Computed values

compound	space group	functional	remark	ΔE_f [eV per atom]
CdNiPtTi	I-4m2	LDA	doubtful: it includes the strain energy of another functional's geometry	-0.45